* PdAl4Si (R-3m): PBEsol electronic density of states near the Fermi level (within about 0.2 eV) 0.320 states/eV per atom, unscreened plasma energy averaged over polarisation directions 6.005 eV, intraband plasma energy for polarisation parallel to the basal plane 6.780 eV, Drude ħω_p (c-axis component) 4.027 eV, bulk resistivity × MFP, directional mean 12.42 10⁻¹⁶ Ω m², product of resistivity and electron mean free path in the ab plane 9.912 10⁻¹⁶ Ω m²
* WPt (Amm2): AM05 electronic density of states near the Fermi level (within about 0.2 eV) 0.570 states/eV per atom
* MoWGe4 (Cmmm), at 3 GPa: WC electronic density of states near the Fermi level (within about 0.2 eV) 0.260 states/eV per atom
* VNb2Mn3 (P4/mmm): LDA electronic density of states near the Fermi level (within about 0.2 eV) 0.408 states/eV per atom
* Nb2MoPt (P4/mmm), on the lattice of Nb2MoCu: HSE06 electronic density of states near the Fermi level (within about 0.2 eV) 0.739 states/eV per atom, Fermi velocity averaged over the Fermi surface 4.650 10⁵ m/s
* Co4Ni (Immm), -1.2% biaxial strain in the (100) plane: MS0 electronic density of states near the Fermi level (within about 0.2 eV) 0.653 states/eV per atom, spin polarization near the Fermi level -52.59 %, max. atomic spin moment m_s 1.762 Bohr magnetons
* Ni5Au (P4/mmm): r2SCAN+SOC electronic density of states near the Fermi level (within about 0.2 eV) 1.252 states/eV per atom, max. atomic spin moment m_s 0.757 Bohr magnetons, max. abs. orbital moment on a single atom 0.066 Bohr magnetons
* LaAuInGa2 (Imm2): MS0 electronic density of states near the Fermi level (within about 0.2 eV) 0.263 states/eV per atom
* Ni2Ag2SnSb (P4mm), on the lattice of Ag2Au2SnSb: HISS+SOC electronic density of states near the Fermi level (within about 0.2 eV) 0.424 states/eV per atom
* Hf2ZrGa3 (Cmmm): HSE06 electronic density of states near the Fermi level (within about 0.2 eV) 0.503 states/eV per atom, VRH shear modulus G 64.65 GPa, Young's modulus (Voigt–Reuss–Hill average) 163.6 GPa, Poisson's ratio (Hill) 0.265, v_L (polycrystal) 4.524 km/s, polycrystalline shear wave velocity 2.558 km/s
* La2NiZn (Amm2), at 6 GPa: rVV10 electronic density of states near the Fermi level (within about 0.2 eV) 0.975 states/eV per atom, Fermi velocity averaged over the Fermi surface 2.833 10⁵ m/s
* TiV2S4Se2 (P-3m1), on the lattice of TiSn2S4Se2: vdW-DF-cx electronic density of states near the Fermi level (within about 0.2 eV) 0.756 states/eV per atom, spin polarization near the Fermi level 82.21 %, max. atomic spin moment m_s 1.491 Bohr magnetons
* TiTaMnNi (F-43m), +0.5% biaxial strain in the (001) plane: PBEsol electronic density of states near the Fermi level (within about 0.2 eV) 1.088 states/eV per atom, Fermi velocity averaged over the Fermi surface 2.870 10⁵ m/s, strain energy per atom 0.445 meV per atom, average in-plane stress (σ_xx + σ_yy)/2 (tensile > 0) 1.098 GPa
* TaMoCo4 (F-43m): optB88-vdW electronic density of states near the Fermi level (within about 0.2 eV) 1.786 states/eV per atom
* Zr2MoRh (P4/mmm), on the lattice of Zr2MoAg: SCAN electronic density of states near the Fermi level (within about 0.2 eV) 0.905 states/eV per atom, Fermi velocity averaged over the Fermi surface 3.134 10⁵ m/s
* TaNb3AsP3 (Pmm2): OFR2 electronic density of states near the Fermi level (within about 0.2 eV) 0.126 states/eV per atom